Calculated properties

## delafossite CuInO2 (R-3m), (11-20) surface, 6.7 Å film
PBE+D3 results
EA: 4.6 eV

## tetragonal BaLaGaO4 (I4mm), (100) surface, slab thickness = 6.0 Å
optB88-vdW results
EA: 2.9 eV

## t-HfO2, (100) surface, slab thickness = 9.0 Å
HSEsol results
EA: 1.6 eV
measured: HfO2 (phase not stated): electron affinity 2.7 eV

## tetragonal In2GaAs3 (I-4m2), (100) surface, slab thickness = 4.2 Å
PBEsol+D3 results
EA: 3.7 eV

## trigonal Ga3AsSb2 (P3m1), (11-20) surface, slab thickness = 6.4 Å
r²SCAN+D4 results
EA: 4.5 eV

## MgSiN2, (110) film, about 10 Å thick (on the ordered crystal's own axes)
r2SCAN meta-GGA results
EA: 2.4 eV

## brucite MgH2O2 (P-3m1), 2D sheet, number of layers: 3
r²SCAN+D4 results
EA: 0.6 eV

## orthorhombic SnGeS2 (Pmc21), 2D sheet, number of layers: 4
GGA-PBE results
remark: doubtful
EA: 3.2 eV

## SnSb2Te4, 2D sheet, biaxial strain ε∥ = +1%
GGA-PBEsol results
EA: 4.4 eV

## ScGaN2 (P3m1), (11-20) surface, 5.0 Å film
r2SCAN meta-GGA results
EA: 2.7 eV

## rhombohedral BiSb (R3m), (11-20) surface, slab thickness = 13.3 Å
GGA-PBE results
EA: 4.2 eV

## orthorhombic In5As3Sb2 (Imm2), (100) surface, slab thickness = 9.0 Å
GGA-PBE results
EA: 4.0 eV

## orthorhombic SnSi2C3 (Imm2), (100) surface, slab thickness = 6.5 Å
GGA-PBE results
EA: 4.7 eV

## trigonal BaCd2Sb2 (P-3m1), (10-11) surface, slab thickness = 7.3 Å
DFT-LDA results
EA: 3.1 eV

## monoclinic CdZnCl4 (P2/m), 2D sheet, 1 monolayer
GGA-PBE results
EA: 3.7 eV

## In2AlP3 (Imm2), (010) surface, 6.1 Å film
GGA-PBEsol results
EA: 4.7 eV

## theta-Al2O3, (100) surface, slab thickness = 5.7 Å
GGA-PBEsol results
EA: 2.8 eV
measured: Al2O3 (phase not stated): electron affinity 1 eV

## rhombohedral Bi2Te2Se (R-3m), 2D sheet, number of layers: 2
HSE06@PBE results
EA: 4.4 eV

## α-cristobalite SiO2, (100) surface, slab thickness = 5.0 Å
PBE+D3(BJ) results
EA: 2.8 eV
measured: SiO2 (amorphous): electron affinity 0.9 eV (300 K, approximate)

## trigonal InGaAl2N4 (P3m1), (11-20) surface, slab thickness = 4.9 Å
DFT-LDA results
EA: 4.7 eV

## SnPt2S2Se4, 2D sheet
HSE06 hybrid DFT results
EA: 4.1 eV

## orthorhombic SnSeS (Imma), (110) surface, slab thickness = 13.3 Å
revPBE+D3(BJ) results
EA: 5.1 eV

## monoclinic HfZrSe4 (C2/m), 2D sheet, 1 monolayer
r²SCAN+rVV10 results
EA: 5.1 eV

## trigonal Mg2ZnO3 (P-3m1), (11-20) surface, slab thickness = 4.5 Å
r2SCAN meta-GGA results
EA: 3.4 eV